Relaxed structures from a DFT study of Pd at the Σ13 (510)[001] symmetric tilt grain boundary in fcc Cu

They can include metastable forms and reference structures, such as a clean host or a free molecule. Learned potentials proposed many of the starting structures, and made any amorphous part.

A slab (203 Cu and 1 Pd atoms), relaxed in r2SCAN with the first 36 atoms held:
204
Lattice="10.727 0 0 0 9.1162 0 0 0 36.42" pbc="T T F"
Cu 0.897 6.409 17.013
Cu 4.473 6.409 17.013
Cu 8.048 6.409 17.013
Cu 2.685 8.138 17.146
Cu 6.261 8.138 17.146
Cu 9.836 8.138 17.146
Cu 0.897 0.931 17.391
Cu 4.473 0.931 17.391
Cu 8.048 0.931 17.391
Cu 2.685 2.721 17.74
Cu 6.261 2.721 17.74
Cu 9.836 2.721 17.74
Cu 2.685 0.624 18.911
Cu 6.261 0.624 18.911
Cu 9.836 0.624 18.911
Cu 0.897 4.307 18.859
Cu 4.473 4.307 18.859
Cu 8.048 4.307 18.859
Cu 2.685 6.146 18.915
Cu 6.261 6.146 18.915
Cu 9.836 6.146 18.915
Cu 0.897 7.982 18.912
Cu 4.473 7.982 18.912
Cu 8.048 7.982 18.912
Cu 2.685 2.747 20.052
Cu 6.261 2.747 20.052
Cu 9.836 2.747 20.052
Cu 0.897 0.942 20.418
Cu 4.473 0.942 20.418
Cu 8.048 0.942 20.418
Cu 2.685 8.139 20.676
Cu 6.261 8.139 20.676
Cu 9.836 8.139 20.676
Cu 0.897 6.412 20.809
Cu 4.473 6.412 20.809
Cu 8.048 6.412 20.809
Cu 0.892 8.681 6.485
Cu 4.489 8.682 6.484
Cu 8.053 8.653 6.487
Cu 6.288 1.244 6.797
Cu 9.819 1.243 6.797
Cu 2.69 1.256 6.793
Cu 0.858 2.946 7.088
Cu 4.523 2.946 7.089
Cu 8.054 2.99 7.115
Pd 2.691 4.751 7.273
Cu 6.268 4.725 7.429
Cu 9.84 4.726 7.43
Cu 0.859 6.51 7.714
Cu 4.521 6.511 7.714
Cu 8.053 6.473 7.723
Cu 2.69 8.203 8.055
Cu 6.276 8.213 8.078
Cu 9.83 8.212 8.077
Cu 0.901 0.896 8.488
Cu 4.48 0.896 8.489
Cu 8.054 0.897 8.495
Cu 2.691 2.662 8.813
Cu 6.27 2.658 8.828
Cu 9.838 2.659 8.827
Cu 0.902 4.409 9.131
Cu 4.48 4.409 9.131
Cu 8.054 4.412 9.142
Cu 6.269 6.148 9.481
Cu 9.841 6.148 9.48
Cu 2.692 6.151 9.465
Cu 0.905 7.897 9.843
Cu 4.478 7.897 9.843
Cu 8.055 7.895 9.853
Cu 2.691 0.542 10.212
Cu 6.266 0.54 10.223
Cu 9.844 0.541 10.223
Cu 0.906 2.304 10.576
Cu 4.476 2.304 10.576
Cu 8.055 2.305 10.582
Cu 2.692 4.048 10.911
Cu 6.264 4.048 10.914
Cu 9.847 4.047 10.914
Cu 0.907 5.782 11.239
Cu 4.476 5.782 11.239
Cu 8.056 5.782 11.246
Cu 2.691 7.533 11.578
Cu 6.264 7.533 11.586
Cu 9.845 7.534 11.587
Cu 0.904 0.185 11.959
Cu 4.476 0.184 11.959
Cu 8.053 0.185 11.962
Cu 2.69 1.949 12.334
Cu 6.264 1.949 12.338
Cu 9.842 1.948 12.337
Cu 0.903 3.702 12.684
Cu 4.475 3.702 12.685
Cu 8.053 3.702 12.686
Cu 2.689 5.442 13.007
Cu 6.263 5.442 13.009
Cu 9.842 5.442 13.009
Cu 0.902 7.177 13.334
Cu 4.475 7.176 13.335
Cu 8.052 7.178 13.334
Cu 2.688 8.922 13.686
Cu 6.262 8.923 13.689
Cu 9.841 8.923 13.689
Cu 0.901 1.592 14.068
Cu 4.474 1.592 14.068
Cu 8.051 1.592 14.068
Cu 2.688 3.384 14.45
Cu 6.262 3.384 14.448
Cu 9.84 3.385 14.448
Cu 0.9 5.127 14.801
Cu 4.474 5.126 14.801
Cu 8.05 5.127 14.8
Cu 2.687 6.803 15.111
Cu 6.262 6.802 15.112
Cu 9.838 6.802 15.112
Cu 0.899 8.53 15.427
Cu 4.474 8.531 15.427
Cu 8.05 8.531 15.427
Cu 2.686 1.219 15.746
Cu 6.261 1.22 15.746
Cu 9.838 1.22 15.746
Cu 0.898 3.086 16.153
Cu 4.474 3.086 16.153
Cu 8.049 3.086 16.151
Cu 2.685 4.819 16.667
Cu 6.26 4.819 16.667
Cu 9.836 4.819 16.667
Cu 2.684 4.826 21.163
Cu 6.26 4.825 21.164
Cu 9.836 4.826 21.163
Cu 0.898 3.093 21.658
Cu 4.474 3.093 21.658
Cu 8.049 3.093 21.658
Cu 2.685 1.238 22.054
Cu 6.261 1.238 22.055
Cu 9.836 1.238 22.054
Cu 0.898 8.541 22.383
Cu 4.474 8.541 22.383
Cu 8.049 8.541 22.383
Cu 2.685 6.807 22.714
Cu 6.261 6.807 22.714
Cu 9.836 6.807 22.714
Cu 0.897 5.13 23.021
Cu 4.473 5.13 23.021
Cu 8.048 5.13 23.021
Cu 2.686 3.392 23.365
Cu 6.261 3.393 23.365
Cu 9.837 3.393 23.365
Cu 0.898 1.602 23.741
Cu 4.474 1.602 23.741
Cu 8.05 1.602 23.741
Cu 2.687 8.938 24.112
Cu 6.262 8.938 24.113
Cu 9.838 8.938 24.112
Cu 0.899 7.186 24.48
Cu 4.475 7.186 24.48
Cu 8.051 7.186 24.48
Cu 2.688 5.441 24.822
Cu 6.263 5.442 24.822
Cu 9.839 5.442 24.822
Cu 0.9 3.707 25.139
Cu 4.476 3.707 25.139
Cu 8.052 3.707 25.139
Cu 2.689 1.966 25.476
Cu 6.264 1.967 25.476
Cu 9.84 1.967 25.476
Cu 0.9 0.204 25.845
Cu 4.476 0.204 25.845
Cu 8.052 0.204 25.845
Cu 2.689 7.545 26.219
Cu 6.264 7.545 26.219
Cu 9.84 7.545 26.219
Cu 0.901 5.792 26.582
Cu 4.476 5.792 26.582
Cu 8.052 5.792 26.582
Cu 2.688 4.057 26.928
Cu 6.264 4.057 26.928
Cu 9.84 4.057 26.928
Cu 0.901 2.326 27.253
Cu 4.476 2.326 27.253
Cu 8.052 2.326 27.253
Cu 2.688 0.57 27.579
Cu 6.263 0.571 27.579
Cu 9.839 0.571 27.579
Cu 0.9 7.916 27.934
Cu 4.476 7.916 27.934
Cu 8.051 7.916 27.934
Cu 2.687 6.1 28.362
Cu 6.262 6.1 28.362
Cu 9.838 6.1 28.362
Cu 0.9 4.377 28.7
Cu 4.475 4.377 28.7
Cu 8.051 4.377 28.699
Cu 2.688 2.634 28.969
Cu 6.264 2.634 28.969
Cu 9.839 2.634 28.969
Cu 0.9 0.898 29.286
Cu 4.476 0.898 29.286
Cu 8.051 0.898 29.286
Cu 2.688 8.278 29.613
Cu 6.263 8.278 29.612
Cu 9.839 8.278 29.612
Cu 0.9 6.572 29.936
Cu 4.475 6.572 29.936
Cu 8.051 6.572 29.936

A slab (203 Cu and 1 Pd atoms), relaxed in r2SCAN with the first 36 atoms held:
204
Lattice="10.727 0 0 0 9.1162 0 0 0 36.42" pbc="T T F"
Cu 0.897 6.409 17.013
Cu 4.473 6.409 17.013
Cu 8.048 6.409 17.013
Cu 2.685 8.138 17.146
Cu 6.261 8.138 17.146
Cu 9.836 8.138 17.146
Cu 0.897 0.931 17.391
Cu 4.473 0.931 17.391
Cu 8.048 0.931 17.391
Cu 2.685 2.721 17.74
Cu 6.261 2.721 17.74
Cu 9.836 2.721 17.74
Cu 2.685 0.624 18.911
Cu 6.261 0.624 18.911
Cu 9.836 0.624 18.911
Cu 0.897 4.307 18.859
Cu 4.473 4.307 18.859
Cu 8.048 4.307 18.859
Cu 2.685 6.146 18.915
Cu 6.261 6.146 18.915
Cu 9.836 6.146 18.915
Cu 0.897 7.982 18.912
Cu 4.473 7.982 18.912
Cu 8.048 7.982 18.912
Cu 2.685 2.747 20.052
Cu 6.261 2.747 20.052
Cu 9.836 2.747 20.052
Cu 0.897 0.942 20.418
Cu 4.473 0.942 20.418
Cu 8.048 0.942 20.418
Cu 2.685 8.139 20.676
Cu 6.261 8.139 20.676
Cu 9.836 8.139 20.676
Cu 0.897 6.412 20.809
Cu 4.473 6.412 20.809
Cu 8.048 6.412 20.809
Cu 4.508 8.646 6.49
Cu 8.023 8.645 6.489
Cu 0.903 8.669 6.483
Cu 2.736 1.211 6.775
Cu 9.795 1.211 6.774
Cu 6.266 1.255 6.799
Pd 0.903 3.009 6.951
Cu 4.478 2.986 7.111
Cu 8.053 2.987 7.111
Cu 6.265 4.723 7.435
Cu 2.732 4.77 7.423
Cu 9.8 4.77 7.424
Cu 0.903 6.476 7.71
Cu 4.499 6.481 7.729
Cu 8.033 6.48 7.729
Cu 2.695 8.195 8.06
Cu 6.266 8.21 8.093
Cu 9.836 8.194 8.059
Cu 0.903 0.897 8.475
Cu 4.48 0.896 8.49
Cu 8.052 0.896 8.489
Cu 2.69 2.66 8.811
Cu 6.266 2.659 8.825
Cu 9.842 2.661 8.811
Cu 0.903 4.413 9.127
Cu 4.48 4.409 9.145
Cu 8.053 4.409 9.145
Cu 6.267 6.146 9.491
Cu 2.692 6.151 9.479
Cu 9.843 6.151 9.478
Cu 0.903 7.9 9.834
Cu 4.476 7.898 9.852
Cu 8.058 7.898 9.852
Cu 2.688 0.539 10.214
Cu 6.267 0.542 10.225
Cu 9.846 0.539 10.214
Cu 0.903 2.302 10.57
Cu 4.473 2.303 10.574
Cu 8.061 2.303 10.574
Cu 2.688 4.045 10.913
Cu 6.268 4.043 10.919
Cu 9.847 4.045 10.913
Cu 0.904 5.782 11.235
Cu 4.477 5.782 11.245
Cu 8.058 5.783 11.246
Cu 2.688 7.535 11.585
Cu 6.266 7.536 11.588
Cu 9.846 7.536 11.585
Cu 0.903 0.185 11.955
Cu 4.475 0.186 11.961
Cu 8.056 0.186 11.961
Cu 2.687 1.948 12.334
Cu 6.266 1.948 12.335
Cu 9.844 1.947 12.333
Cu 0.901 3.701 12.683
Cu 4.475 3.701 12.686
Cu 8.055 3.7 12.686
Cu 2.687 5.441 13.009
Cu 6.264 5.442 13.008
Cu 9.842 5.442 13.008
Cu 0.901 7.177 13.333
Cu 4.475 7.178 13.335
Cu 8.054 7.178 13.334
Cu 2.686 8.923 13.689
Cu 6.263 8.923 13.69
Cu 9.841 8.923 13.689
Cu 0.9 1.591 14.067
Cu 4.474 1.592 14.066
Cu 8.053 1.591 14.066
Cu 2.687 3.383 14.449
Cu 6.263 3.384 14.448
Cu 9.84 3.383 14.448
Cu 0.899 5.126 14.799
Cu 4.474 5.127 14.8
Cu 8.051 5.127 14.8
Cu 2.686 6.802 15.113
Cu 6.262 6.803 15.111
Cu 9.838 6.802 15.112
Cu 0.898 8.53 15.428
Cu 4.474 8.531 15.427
Cu 8.051 8.531 15.427
Cu 2.686 1.22 15.746
Cu 6.262 1.22 15.744
Cu 9.838 1.22 15.746
Cu 0.898 3.086 16.152
Cu 4.473 3.086 16.152
Cu 8.05 3.086 16.151
Cu 2.684 4.819 16.666
Cu 6.26 4.819 16.666
Cu 9.836 4.819 16.667
Cu 2.684 4.826 21.163
Cu 6.26 4.825 21.164
Cu 9.836 4.826 21.164
Cu 0.898 3.093 21.658
Cu 4.473 3.093 21.658
Cu 8.049 3.093 21.658
Cu 2.685 1.238 22.055
Cu 6.261 1.238 22.055
Cu 9.836 1.238 22.055
Cu 0.898 8.542 22.383
Cu 4.474 8.541 22.383
Cu 8.049 8.541 22.383
Cu 2.685 6.807 22.714
Cu 6.26 6.807 22.714
Cu 9.836 6.807 22.714
Cu 0.897 5.13 23.021
Cu 4.473 5.13 23.021
Cu 8.048 5.13 23.021
Cu 2.686 3.393 23.365
Cu 6.261 3.393 23.365
Cu 9.837 3.393 23.365
Cu 0.898 1.602 23.741
Cu 4.474 1.602 23.741
Cu 8.05 1.602 23.741
Cu 2.687 8.938 24.112
Cu 6.263 8.938 24.113
Cu 9.838 8.938 24.112
Cu 0.899 7.186 24.48
Cu 4.475 7.186 24.48
Cu 8.051 7.186 24.48
Cu 2.688 5.442 24.822
Cu 6.263 5.442 24.822
Cu 9.839 5.442 24.822
Cu 0.9 3.708 25.139
Cu 4.476 3.708 25.139
Cu 8.052 3.708 25.139
Cu 2.688 1.967 25.476
Cu 6.264 1.967 25.476
Cu 9.84 1.966 25.477
Cu 0.9 0.204 25.845
Cu 4.476 0.204 25.846
Cu 8.052 0.204 25.846
Cu 2.689 7.545 26.219
Cu 6.265 7.545 26.219
Cu 9.84 7.545 26.219
Cu 0.901 5.792 26.582
Cu 4.476 5.792 26.582
Cu 8.052 5.792 26.582
Cu 2.688 4.058 26.928
Cu 6.264 4.058 26.928
Cu 9.84 4.058 26.928
Cu 0.901 2.326 27.253
Cu 4.476 2.326 27.253
Cu 8.052 2.326 27.253
Cu 2.688 0.571 27.579
Cu 6.264 0.571 27.579
Cu 9.839 0.571 27.579
Cu 0.9 7.916 27.934
Cu 4.476 7.916 27.934
Cu 8.052 7.916 27.934
Cu 2.687 6.101 28.362
Cu 6.263 6.101 28.363
Cu 9.838 6.101 28.363
Cu 0.9 4.377 28.7
Cu 4.475 4.377 28.7
Cu 8.051 4.377 28.7
Cu 2.688 2.635 28.969
Cu 6.264 2.635 28.969
Cu 9.839 2.635 28.969
Cu 0.9 0.899 29.287
Cu 4.476 0.898 29.286
Cu 8.052 0.898 29.286
Cu 2.688 8.279 29.613
Cu 6.263 8.279 29.613
Cu 9.839 8.279 29.613
Cu 0.9 6.572 29.936
Cu 4.475 6.572 29.936
Cu 8.051 6.572 29.936

A slab (204 Cu and 1 Pd atoms), relaxed in r2SCAN with the first 36 atoms held:
205
Lattice="10.727 0 0 0 9.1162 0 0 0 36.42" pbc="T T F"
Cu 0.897 6.409 17.013
Cu 4.473 6.409 17.013
Cu 8.048 6.409 17.013
Cu 2.685 8.138 17.146
Cu 6.261 8.138 17.146
Cu 9.836 8.138 17.146
Cu 0.897 0.931 17.391
Cu 4.473 0.931 17.391
Cu 8.048 0.931 17.391
Cu 2.685 2.721 17.74
Cu 6.261 2.721 17.74
Cu 9.836 2.721 17.74
Cu 2.685 0.624 18.911
Cu 6.261 0.624 18.911
Cu 9.836 0.624 18.911
Cu 0.897 4.307 18.859
Cu 4.473 4.307 18.859
Cu 8.048 4.307 18.859
Cu 2.685 6.146 18.915
Cu 6.261 6.146 18.915
Cu 9.836 6.146 18.915
Cu 0.897 7.982 18.912
Cu 4.473 7.982 18.912
Cu 8.048 7.982 18.912
Cu 2.685 2.747 20.052
Cu 6.261 2.747 20.052
Cu 9.836 2.747 20.052
Cu 0.897 0.942 20.418
Cu 4.473 0.942 20.418
Cu 8.048 0.942 20.418
Cu 2.685 8.139 20.676
Cu 6.261 8.139 20.676
Cu 9.836 8.139 20.676
Cu 0.897 6.412 20.809
Cu 4.473 6.412 20.809
Cu 8.048 6.412 20.809
Cu 0.903 8.666 6.489
Cu 4.479 8.667 6.49
Cu 8.054 8.666 6.49
Cu 2.691 1.253 6.8
Cu 6.267 1.253 6.8
Cu 9.842 1.253 6.8
Cu 0.903 2.986 7.115
Cu 4.479 2.986 7.114
Cu 8.055 2.986 7.114
Cu 2.691 4.727 7.432
Cu 6.267 4.727 7.432
Cu 9.842 4.727 7.432
Cu 0.903 6.476 7.718
Cu 4.479 6.476 7.717
Cu 8.054 6.476 7.718
Cu 2.691 8.203 8.067
Cu 6.266 8.203 8.067
Cu 9.842 8.203 8.067
Cu 0.903 0.898 8.488
Cu 4.479 0.898 8.488
Cu 8.055 0.898 8.488
Cu 2.691 2.661 8.825
Cu 6.267 2.661 8.825
Cu 9.843 2.661 8.825
Cu 0.904 4.413 9.141
Cu 4.479 4.413 9.141
Cu 8.055 4.413 9.141
Cu 2.692 6.15 9.477
Cu 6.267 6.15 9.477
Cu 9.843 6.15 9.477
Cu 0.904 7.896 9.843
Cu 4.479 7.896 9.843
Cu 8.055 7.896 9.843
Cu 2.692 0.538 10.217
Cu 6.267 0.538 10.217
Cu 9.843 0.538 10.217
Cu 0.903 2.303 10.577
Cu 4.479 2.303 10.577
Cu 8.055 2.303 10.577
Cu 2.692 4.047 10.916
Cu 6.268 4.048 10.916
Cu 9.843 4.047 10.916
Cu 0.903 5.784 11.243
Cu 4.479 5.784 11.243
Cu 8.055 5.784 11.243
Cu 2.691 7.535 11.585
Cu 6.267 7.535 11.584
Cu 9.842 7.535 11.585
Cu 0.902 0.185 11.959
Cu 4.478 0.185 11.959
Cu 8.053 0.185 11.959
Cu 2.689 1.947 12.335
Cu 6.265 1.948 12.336
Cu 9.841 1.948 12.335
Cu 0.901 3.702 12.686
Cu 4.477 3.702 12.686
Cu 8.052 3.702 12.686
Cu 2.689 5.443 13.008
Cu 6.265 5.443 13.009
Cu 9.84 5.443 13.009
Cu 0.9 7.178 13.335
Cu 4.476 7.178 13.335
Cu 8.052 7.178 13.335
Cu 2.688 8.922 13.688
Cu 6.264 8.923 13.688
Cu 9.839 8.922 13.688
Cu 0.9 1.591 14.067
Cu 4.476 1.591 14.067
Cu 8.051 1.591 14.067
Cu 2.688 3.385 14.448
Cu 6.263 3.385 14.449
Cu 9.839 3.385 14.449
Cu 0.899 5.127 14.801
Cu 4.475 5.127 14.801
Cu 8.051 5.127 14.801
Cu 2.687 6.803 15.112
Cu 6.262 6.802 15.112
Cu 9.838 6.802 15.113
Cu 0.898 8.531 15.427
Cu 4.474 8.531 15.427
Cu 8.05 8.531 15.427
Cu 2.686 1.22 15.745
Cu 6.262 1.22 15.746
Cu 9.837 1.22 15.746
Cu 0.898 3.086 16.152
Cu 4.473 3.086 16.152
Cu 8.049 3.086 16.152
Cu 2.684 4.819 16.667
Cu 6.26 4.819 16.667
Cu 9.836 4.819 16.667
Cu 2.684 4.825 21.165
Cu 6.26 4.825 21.165
Cu 9.836 4.825 21.164
Cu 0.898 3.094 21.657
Cu 4.473 3.094 21.657
Cu 8.049 3.093 21.658
Cu 2.685 1.237 22.054
Cu 6.26 1.238 22.054
Cu 9.838 1.238 22.053
Cu 0.898 8.542 22.381
Cu 4.473 8.542 22.381
Cu 8.049 8.542 22.382
Cu 2.685 6.808 22.713
Cu 6.26 6.806 22.712
Cu 9.837 6.807 22.712
Cu 0.898 5.128 23.023
Cu 4.471 5.128 23.023
Cu 8.048 5.129 23.02
Cu 2.686 3.39 23.369
Cu 6.261 3.391 23.365
Cu 9.838 3.391 23.365
Cu 0.9 1.603 23.74
Cu 4.473 1.603 23.74
Cu 8.05 1.601 23.739
Cu 2.687 8.938 24.114
Cu 6.262 8.939 24.11
Cu 9.839 8.939 24.11
Cu 0.899 7.188 24.476
Cu 4.476 7.187 24.476
Cu 8.051 7.187 24.475
Cu 2.688 5.443 24.823
Cu 6.264 5.44 24.818
Cu 9.839 5.441 24.818
Cu 0.899 3.704 25.143
Cu 4.477 3.704 25.142
Cu 8.052 3.706 25.14
Cu 2.689 1.962 25.486
Cu 6.264 1.964 25.475
Cu 9.84 1.964 25.475
Cu 0.901 0.207 25.843
Cu 4.475 0.207 25.844
Cu 8.052 0.203 25.843
Cu 6.265 7.548 26.212
Cu 9.84 7.548 26.212
Cu 2.689 7.551 26.218
Cu 0.894 5.79 26.575
Cu 4.483 5.79 26.575
Cu 8.052 5.791 26.572
Cu 2.689 4.048 26.922
Cu 6.261 4.054 26.93
Cu 9.842 4.054 26.929
Cu 8.052 2.322 27.249
Cu 0.904 2.322 27.261
Cu 4.472 2.322 27.261
Cu 2.688 0.576 27.598
Cu 6.264 0.568 27.578
Cu 9.839 0.568 27.578
Cu 0.896 7.92 27.934
Cu 4.48 7.92 27.934
Cu 8.051 7.915 27.931
Cu 2.687 6.143 28.299
Cu 6.27 6.111 28.349
Cu 9.831 6.111 28.348
Cu 0.86 4.365 28.709
Cu 4.515 4.365 28.71
Cu 8.051 4.379 28.692
Cu 2.689 2.635 29.028
Cu 6.28 2.619 28.97
Cu 9.824 2.619 28.97
Cu 0.897 0.891 29.295
Cu 4.48 0.891 29.295
Cu 8.051 0.883 29.288
Cu 2.688 8.272 29.631
Cu 6.254 8.269 29.613
Cu 9.848 8.269 29.613
Cu 8.051 6.575 29.933
Cu 0.891 6.553 29.957
Cu 4.484 6.552 29.957
Pd 2.687 4.799 30.432

A slab (203 Cu and 1 Pd atoms), relaxed in r2SCAN with the first 36 atoms held:
204
Lattice="10.727 0 0 0 9.1162 0 0 0 36.42" pbc="T T F"
Cu 0.897 6.409 17.013
Cu 4.473 6.409 17.013
Cu 8.048 6.409 17.013
Cu 2.685 8.138 17.146
Cu 6.261 8.138 17.146
Cu 9.836 8.138 17.146
Cu 0.897 0.931 17.391
Cu 4.473 0.931 17.391
Cu 8.048 0.931 17.391
Cu 2.685 2.721 17.74
Cu 6.261 2.721 17.74
Cu 9.836 2.721 17.74
Cu 2.685 0.624 18.911
Cu 6.261 0.624 18.911
Cu 9.836 0.624 18.911
Cu 0.897 4.307 18.859
Cu 4.473 4.307 18.859
Cu 8.048 4.307 18.859
Cu 2.685 6.146 18.915
Cu 6.261 6.146 18.915
Cu 9.836 6.146 18.915
Cu 0.897 7.982 18.912
Cu 4.473 7.982 18.912
Cu 8.048 7.982 18.912
Cu 2.685 2.747 20.052
Cu 6.261 2.747 20.052
Cu 9.836 2.747 20.052
Cu 0.897 0.942 20.418
Cu 4.473 0.942 20.418
Cu 8.048 0.942 20.418
Cu 2.685 8.139 20.676
Cu 6.261 8.139 20.676
Cu 9.836 8.139 20.676
Cu 0.897 6.412 20.809
Cu 4.473 6.412 20.809
Cu 8.048 6.412 20.809
Cu 0.903 8.666 6.488
Cu 4.479 8.666 6.488
Cu 8.054 8.666 6.488
Cu 2.691 1.253 6.798
Cu 6.266 1.252 6.798
Cu 9.842 1.253 6.798
Cu 0.903 2.986 7.113
Cu 4.479 2.986 7.113
Cu 8.055 2.986 7.113
Cu 2.691 4.727 7.43
Cu 6.267 4.727 7.431
Cu 9.842 4.727 7.431
Cu 0.903 6.476 7.716
Cu 4.479 6.476 7.716
Cu 8.054 6.476 7.716
Cu 2.691 8.203 8.066
Cu 6.266 8.203 8.066
Cu 9.842 8.203 8.066
Cu 0.903 0.898 8.487
Cu 4.479 0.898 8.487
Cu 8.055 0.898 8.487
Cu 2.691 2.661 8.824
Cu 6.267 2.661 8.824
Cu 9.843 2.661 8.824
Cu 0.904 4.413 9.14
Cu 4.479 4.413 9.14
Cu 8.055 4.413 9.14
Cu 2.692 6.149 9.476
Cu 6.267 6.15 9.476
Cu 9.843 6.15 9.476
Cu 0.904 7.896 9.842
Cu 4.479 7.896 9.842
Cu 8.055 7.896 9.842
Cu 2.692 0.538 10.216
Cu 6.267 0.538 10.216
Cu 9.843 0.538 10.216
Cu 0.903 2.303 10.576
Cu 4.479 2.303 10.576
Cu 8.055 2.303 10.576
Cu 2.692 4.047 10.915
Cu 6.268 4.047 10.915
Cu 9.843 4.047 10.915
Cu 0.904 5.784 11.242
Cu 4.479 5.784 11.242
Cu 8.055 5.784 11.242
Cu 2.691 7.534 11.584
Cu 6.266 7.534 11.584
Cu 9.842 7.534 11.584
Cu 0.902 0.185 11.958
Cu 4.478 0.185 11.958
Cu 8.053 0.185 11.958
Cu 2.689 1.948 12.335
Cu 6.265 1.947 12.335
Cu 9.841 1.947 12.335
Cu 0.901 3.702 12.686
Cu 4.477 3.702 12.686
Cu 8.053 3.702 12.686
Cu 2.689 5.443 13.009
Cu 6.264 5.443 13.008
Cu 9.84 5.443 13.008
Cu 0.901 7.178 13.334
Cu 4.476 7.178 13.334
Cu 8.052 7.178 13.334
Cu 2.688 8.922 13.688
Cu 6.263 8.922 13.688
Cu 9.839 8.922 13.688
Cu 0.9 1.591 14.067
Cu 4.475 1.591 14.066
Cu 8.051 1.591 14.067
Cu 2.688 3.384 14.449
Cu 6.263 3.384 14.448
Cu 9.839 3.384 14.449
Cu 0.899 5.127 14.801
Cu 4.475 5.127 14.801
Cu 8.051 5.127 14.8
Cu 2.687 6.802 15.112
Cu 6.262 6.802 15.112
Cu 9.838 6.802 15.112
Cu 0.899 8.531 15.427
Cu 4.474 8.531 15.427
Cu 8.05 8.531 15.427
Cu 2.686 1.219 15.746
Cu 6.262 1.22 15.746
Cu 9.837 1.22 15.746
Cu 0.898 3.086 16.152
Cu 4.474 3.086 16.152
Cu 8.049 3.086 16.152
Cu 2.685 4.819 16.667
Cu 6.26 4.819 16.667
Cu 9.836 4.819 16.667
Cu 2.685 4.826 21.164
Cu 6.259 4.825 21.165
Cu 9.837 4.826 21.165
Cu 0.899 3.094 21.657
Cu 4.472 3.093 21.657
Cu 8.049 3.094 21.658
Cu 2.685 1.237 22.055
Cu 6.26 1.238 22.054
Cu 9.838 1.238 22.054
Cu 0.9 8.54 22.384
Cu 4.472 8.539 22.383
Cu 8.049 8.541 22.383
Cu 2.685 6.806 22.715
Cu 6.258 6.808 22.713
Cu 9.839 6.808 22.714
Cu 0.899 5.131 23.023
Cu 4.471 5.131 23.023
Cu 8.049 5.133 23.019
Cu 2.686 3.393 23.367
Cu 6.26 3.394 23.362
Cu 9.839 3.393 23.362
Cu 0.901 1.601 23.741
Cu 4.472 1.6 23.741
Cu 8.05 1.601 23.738
Cu 2.687 8.936 24.117
Cu 6.259 8.938 24.111
Cu 9.843 8.938 24.111
Cu 0.904 7.186 24.485
Cu 4.47 7.186 24.485
Cu 8.051 7.189 24.476
Cu 2.688 5.443 24.831
Cu 6.264 5.444 24.82
Cu 9.839 5.444 24.82
Cu 0.901 3.707 25.139
Cu 4.477 3.708 25.139
Cu 8.052 3.71 25.13
Cu 2.689 1.964 25.48
Cu 6.262 1.968 25.47
Cu 9.842 1.968 25.47
Cu 8.051 0.205 25.838
Cu 0.905 0.206 25.852
Cu 4.472 0.206 25.853
Cu 2.689 7.551 26.234
Cu 6.261 7.55 26.216
Cu 9.843 7.55 26.216
Cu 0.886 5.788 26.583
Cu 4.49 5.788 26.584
Cu 8.051 5.798 26.576
Cu 2.689 4.036 26.921
Cu 6.273 4.058 26.924
Cu 9.83 4.058 26.923
Cu 8.052 2.326 27.237
Cu 0.894 2.329 27.258
Cu 4.482 2.329 27.258
Cu 2.688 0.582 27.598
Cu 6.264 0.574 27.573
Cu 9.838 0.574 27.572
Cu 8.051 7.923 27.926
Cu 0.885 7.934 27.959
Cu 4.489 7.934 27.959
Cu 6.276 6.12 28.356
Cu 9.824 6.12 28.356
Pd 2.686 6.069 28.478
Cu 0.827 4.352 28.729
Cu 4.548 4.353 28.728
Cu 8.051 4.384 28.696
Cu 6.289 2.625 28.97
Cu 9.813 2.624 28.97
Cu 2.688 2.661 28.978
Cu 0.892 0.922 29.299
Cu 4.482 0.922 29.299
Cu 8.051 0.912 29.283
Cu 6.292 8.315 29.625
Cu 9.809 8.315 29.624
Cu 2.686 8.332 29.661
Cu 8.05 6.584 29.945
Cu 0.787 6.616 30.011
Cu 4.586 6.617 30.011
